First-principles data

hexagonal NNb (P-6m2), Os diffusing by the vacancy mechanism, replacing nitrogen, with a nitrogen-site vacancy as its partner
functional: PBEsol on r²SCAN geometries
remark: the same calculation in r2SCAN missed its lab check; may not be converged with the cell's size
activation energy of diffusion at a fixed vacancy concentration: 1.24 eV

RhAl (Pm-3m), Cu migration by the vacancy mechanism, on Rh's site, paired with a vacancy of Rh
functional: optB86b-vdW on r²SCAN geometries
remark: the same calculation in r2SCAN missed its lab check; an upper bound
activation energy of diffusion at a fixed vacancy concentration: 3.22 eV

cubic NiSi2 (Fm-3m), Os diffusing by the vacancy mechanism, replacing nickel, with a nickel-site vacancy as its partner
functional: optB86b-vdW on r²SCAN geometries
remark: the same calculation in r2SCAN missed its lab check
activation energy of diffusion at a fixed vacancy concentration: 4.09 eV

RuSi (Pm-3m), In migration by the vacancy mechanism, on Si's site, paired with a vacancy of Si
functional: DFT-r2SCAN
remark: this method missed its lab check
activation energy of diffusion at a fixed vacancy concentration: 2.39 eV